Relaxed structures from a DFT study of Ru at the coincidence interface of Ir(111) with bcc Ta(110)

They can include metastable forms and reference structures, such as a clean host or a free molecule. Learned potentials proposed many of the starting structures, and made any amorphous part.

A slab (Ir71RuTa40), relaxed in r2SCAN with the first 22 atoms held:
112
Lattice="-4.078 7.0634 0 -6.7967 -7.0634 0 0 0 33.3" pbc="T T F"
Ta -5.884 -4.932 13.444
Ta -3.513 -3.5 13.44
Ta -6.576 -2.019 13.402
Ta -9.434 -0.747 13.437
Ta -3.997 -0.747 13.437
Ta -7.019 0.836 13.43
Ta -1.581 0.836 13.43
Ta -4.524 2.131 13.444
Ta -2.153 3.563 13.44
Ta -5.216 5.044 13.402
Ir -7.077 -4.745 15.714
Ir -8.327 -2.372 15.716
Ir -5.56 -2.445 15.664
Ir -2.89 -2.372 15.716
Ir -2.92 2.25 15.705
Ir -8.357 2.25 15.705
Ir -5.717 2.318 15.714
Ir -4.201 4.618 15.664
Ir -7.022 -0.145 15.756
Ir -1.585 -0.145 15.756
Ir -9.772 0.006 15.806
Ir -4.335 0.006 15.806
Ta -7.439 -4.192 6.503
Ta -4.983 -2.78 6.5
Ta -7.978 -1.367 6.504
Ta -2.541 -1.367 6.505
Ta -5.534 0.045 6.503
Ta -0.096 0.045 6.503
Ta -8.525 1.455 6.508
Ta -3.087 1.455 6.508
Ta -6.08 2.871 6.503
Ta -3.623 4.283 6.5
Ta -3.495 -3.488 8.744
Ta -2.136 3.575 8.744
Ta -5.938 -4.899 8.755
Ta -6.486 -2.077 8.752
Ta -9.477 -0.661 8.752
Ta -4.04 -0.661 8.752
Ta -7.023 0.751 8.755
Ta -1.586 0.751 8.755
Ta -4.579 2.164 8.755
Ta -5.127 4.987 8.752
Ta -7.417 -4.2 11.081
Ta -5.003 -2.776 11.066
Ta -7.987 -1.364 11.079
Ta -2.55 -1.365 11.079
Ta -5.526 0.041 11.102
Ta -0.089 0.041 11.102
Ta -8.524 1.462 11.087
Ta -3.086 1.461 11.087
Ta -6.057 2.863 11.081
Ta -3.644 4.287 11.066
Ir -5.675 -5.524 18.011
Ir -7 -3.191 17.966
Ir -4.269 -3.22 17.99
Ir -5.648 -0.862 17.995
Ir -8.398 -0.827 18.009
Ir -2.961 -0.827 18.009
Ir -7.021 1.488 17.994
Ir -4.315 1.54 18.011
Ir -1.584 1.488 17.994
Ir -2.91 3.844 17.991
Ir -5.64 3.873 17.966
Ir -4.287 6.202 17.994
Ir -7.017 -6.34 20.205
Ir -8.364 -3.982 20.204
Ir -5.65 -3.972 20.205
Ir -9.732 -1.637 20.207
Ir -7.013 -1.629 20.203
Ir -4.295 -1.636 20.208
Ir -1.58 -1.628 20.204
Ir -8.379 0.728 20.206
Ir -5.657 0.724 20.206
Ir -2.942 0.726 20.203
Ir -7.002 3.081 20.203
Ir -4.289 3.092 20.206
Ir -7.015 -4.765 22.427
Ir -8.378 -2.417 22.44
Ir -5.653 -2.414 22.431
Ir -2.932 -2.412 22.435
Ir -9.73 -0.06 22.431
Ir -7.012 -0.058 22.433
Ir -4.291 -0.057 22.432
Ir -1.573 -0.056 22.434
Ir -8.369 2.296 22.43
Ir -5.651 2.299 22.426
Ir -2.932 2.304 22.436
Ir -4.285 4.645 22.437
Ir -5.654 -5.553 24.635
Ir -7.022 -3.198 24.636
Ir -4.291 -3.197 24.637
Ir -8.378 -0.854 24.638
Ir -5.655 -0.848 24.637
Ir -2.932 -0.841 24.638
Ir -7.006 1.516 24.634
Ir -4.286 1.522 24.636
Ir -1.582 1.527 24.634
Ir -5.639 3.866 24.637
Ir -4.284 6.204 24.637
Ru -2.932 3.866 24.652
Ir -7.011 -6.333 26.8
Ir -8.381 -3.977 26.802
Ir -5.652 -3.984 26.804
Ir -9.732 -1.636 26.802
Ir -7.015 -1.629 26.807
Ir -4.295 -1.625 26.805
Ir -1.573 -1.627 26.807
Ir -8.37 0.73 26.803
Ir -5.656 0.728 26.802
Ir -2.93 0.728 26.806
Ir -7.014 3.08 26.805
Ir -4.285 3.087 26.801

A slab (Ir72RuTa40), relaxed in r2SCAN with the first 22 atoms held:
113
Lattice="-4.078 7.0634 0 -6.7967 -7.0634 0 0 0 33.3" pbc="T T F"
Ta -5.884 -4.932 13.444
Ta -3.513 -3.5 13.44
Ta -6.576 -2.019 13.402
Ta -9.434 -0.747 13.437
Ta -3.997 -0.747 13.437
Ta -7.019 0.836 13.43
Ta -1.581 0.836 13.43
Ta -4.524 2.131 13.444
Ta -2.153 3.563 13.44
Ta -5.216 5.044 13.402
Ir -7.077 -4.745 15.714
Ir -8.327 -2.372 15.716
Ir -5.56 -2.445 15.664
Ir -2.89 -2.372 15.716
Ir -2.92 2.25 15.705
Ir -8.357 2.25 15.705
Ir -5.717 2.318 15.714
Ir -4.201 4.618 15.664
Ir -7.022 -0.145 15.756
Ir -1.585 -0.145 15.756
Ir -9.772 0.006 15.806
Ir -4.335 0.006 15.806
Ru -5.934 -4.898 4.822
Ta -4.998 -2.798 6.399
Ta -2.54 -1.366 6.442
Ta -0.08 0.066 6.401
Ta -7.481 -4.188 6.54
Ta -7.977 -1.366 6.478
Ta -5.54 0.07 6.48
Ta -3.112 1.4 6.487
Ta -8.477 1.452 6.549
Ta -6.049 2.927 6.48
Ta -3.614 4.26 6.479
Ta -3.489 -3.481 8.732
Ta -6.485 -2.08 8.745
Ta -9.479 -0.654 8.745
Ta -4.045 -0.673 8.718
Ta -1.589 0.747 8.743
Ta -4.578 2.165 8.747
Ta -5.119 5.001 8.718
Ta -5.937 -4.897 8.841
Ta -6.992 0.742 8.796
Ta -2.165 3.587 8.784
Ta -7.426 -4.196 11.095
Ta -5.002 -2.782 11.06
Ta -7.988 -1.364 11.081
Ta -2.548 -1.364 11.059
Ta -5.519 0.038 11.1
Ta -0.089 0.048 11.098
Ta -8.514 1.46 11.102
Ta -3.084 1.47 11.084
Ta -6.058 2.857 11.079
Ta -3.652 4.293 11.065
Ir -5.674 -5.524 18.011
Ir -7 -3.191 17.967
Ir -4.268 -3.22 17.991
Ir -5.647 -0.863 17.995
Ir -8.398 -0.829 18.009
Ir -2.96 -0.828 18.01
Ir -7.021 1.487 17.995
Ir -4.315 1.539 18.011
Ir -1.583 1.487 17.994
Ir -2.909 3.843 17.99
Ir -5.64 3.872 17.967
Ir -4.287 6.201 17.995
Ir -7.016 -6.341 20.204
Ir -8.362 -3.984 20.203
Ir -5.649 -3.973 20.206
Ir -9.732 -1.637 20.206
Ir -7.015 -1.631 20.208
Ir -4.295 -1.637 20.206
Ir -1.578 -1.631 20.208
Ir -8.379 0.727 20.206
Ir -5.657 0.723 20.205
Ir -2.941 0.727 20.206
Ir -7.002 3.079 20.204
Ir -4.289 3.09 20.206
Ir -7.012 -4.768 22.427
Ir -8.371 -2.415 22.435
Ir -5.651 -2.416 22.432
Ir -2.933 -2.415 22.435
Ir -9.729 -0.06 22.431
Ir -7.011 -0.059 22.432
Ir -4.292 -0.06 22.431
Ir -1.573 -0.059 22.432
Ir -8.369 2.294 22.431
Ir -5.653 2.296 22.427
Ir -2.931 2.294 22.431
Ir -4.291 4.648 22.432
Ir -5.652 -5.553 24.639
Ir -7.01 -3.2 24.64
Ir -4.291 -3.2 24.642
Ir -8.371 -0.845 24.64
Ir -5.651 -0.845 24.641
Ir -2.934 -0.845 24.64
Ir -7.01 1.509 24.638
Ir -4.292 1.51 24.639
Ir -1.573 1.509 24.638
Ir -5.65 3.864 24.64
Ir -2.932 3.864 24.642
Ir -4.292 6.218 24.641
Ir -7.012 -6.335 26.811
Ir -8.371 -3.984 26.811
Ir -5.653 -3.983 26.811
Ir -9.732 -1.627 26.811
Ir -7.012 -1.629 26.811
Ir -4.294 -1.627 26.811
Ir -1.575 -1.63 26.811
Ir -8.369 0.725 26.81
Ir -5.653 0.728 26.811
Ir -2.932 0.725 26.81
Ir -7.012 3.079 26.812
Ir -4.293 3.08 26.811

A slab (Ir71RuTa40), relaxed in r2SCAN with the first 22 atoms held:
112
Lattice="-4.078 7.0634 0 -6.7967 -7.0634 0 0 0 33.3" pbc="T T F"
Ta -5.884 -4.932 13.444
Ta -3.513 -3.5 13.44
Ta -6.576 -2.019 13.402
Ta -9.434 -0.747 13.437
Ta -3.997 -0.747 13.437
Ta -7.019 0.836 13.43
Ta -1.581 0.836 13.43
Ta -4.524 2.131 13.444
Ta -2.153 3.563 13.44
Ta -5.216 5.044 13.402
Ir -7.077 -4.745 15.714
Ir -8.327 -2.372 15.716
Ir -5.56 -2.445 15.664
Ir -2.89 -2.372 15.716
Ir -2.92 2.25 15.705
Ir -8.357 2.25 15.705
Ir -5.717 2.318 15.714
Ir -4.201 4.618 15.664
Ir -7.022 -0.145 15.756
Ir -1.585 -0.145 15.756
Ir -9.772 0.006 15.806
Ir -4.335 0.006 15.806
Ta -7.439 -4.193 6.503
Ta -4.983 -2.781 6.501
Ta -7.978 -1.367 6.505
Ta -2.541 -1.367 6.505
Ta -5.534 0.045 6.504
Ta -0.097 0.044 6.504
Ta -8.525 1.455 6.509
Ta -3.087 1.454 6.509
Ta -6.08 2.871 6.504
Ta -3.623 4.283 6.501
Ta -3.495 -3.488 8.744
Ta -2.135 3.575 8.744
Ta -5.938 -4.899 8.755
Ta -6.486 -2.077 8.752
Ta -9.477 -0.661 8.752
Ta -4.04 -0.661 8.752
Ta -7.023 0.751 8.755
Ta -1.586 0.751 8.755
Ta -4.579 2.164 8.755
Ta -5.127 4.987 8.752
Ta -7.417 -4.2 11.081
Ta -5.003 -2.776 11.066
Ta -7.987 -1.365 11.079
Ta -2.55 -1.364 11.079
Ta -5.526 0.041 11.102
Ta -0.089 0.041 11.102
Ta -8.524 1.461 11.087
Ta -3.086 1.461 11.087
Ta -6.057 2.863 11.082
Ta -3.644 4.287 11.066
Ir -5.674 -5.524 18.01
Ir -7 -3.191 17.966
Ir -4.268 -3.22 17.989
Ir -5.648 -0.863 17.995
Ir -8.398 -0.829 18.01
Ir -2.96 -0.828 18.011
Ir -7.021 1.488 17.993
Ir -4.315 1.538 18.014
Ir -1.582 1.488 17.993
Ir -2.909 3.844 17.99
Ir -5.64 3.872 17.965
Ir -4.287 6.201 17.995
Ir -7.015 -6.341 20.205
Ir -8.362 -3.983 20.204
Ir -5.649 -3.974 20.205
Ir -9.732 -1.637 20.208
Ir -7.015 -1.632 20.209
Ir -4.295 -1.638 20.206
Ir -1.577 -1.632 20.209
Ir -8.379 0.727 20.206
Ir -5.656 0.723 20.202
Ir -2.942 0.727 20.201
Ir -7.002 3.08 20.203
Ir -4.289 3.091 20.207
Ir -7.013 -4.768 22.427
Ir -8.372 -2.414 22.439
Ir -5.652 -2.415 22.432
Ir -2.932 -2.414 22.435
Ir -9.729 -0.061 22.434
Ir -7.009 -0.057 22.425
Ir -4.292 -0.059 22.43
Ir -1.576 -0.057 22.425
Ir -8.369 2.294 22.431
Ir -5.652 2.297 22.426
Ir -2.931 2.292 22.424
Ir -4.29 4.65 22.436
Ir -5.652 -5.553 24.64
Ir -7.01 -3.2 24.641
Ir -4.291 -3.199 24.641
Ir -5.652 -0.844 24.636
Ir -2.933 -0.843 24.636
Ir -7.01 1.508 24.634
Ir -4.291 1.51 24.635
Ir -1.575 1.509 24.63
Ir -5.65 3.864 24.64
Ir -8.378 -0.848 24.66
Ir -2.932 3.87 24.661
Ir -4.286 6.216 24.66
Ir -7.007 -6.34 26.808
Ir -8.374 -3.976 26.809
Ir -5.654 -3.985 26.812
Ru -9.732 -1.628 26.786
Ir -7.011 -1.63 26.808
Ir -4.295 -1.626 26.81
Ir -1.575 -1.632 26.808
Ir -8.373 0.725 26.808
Ir -5.657 0.723 26.809
Ir -2.929 0.728 26.808
Ir -7.008 3.083 26.812
Ir -4.293 3.084 26.807
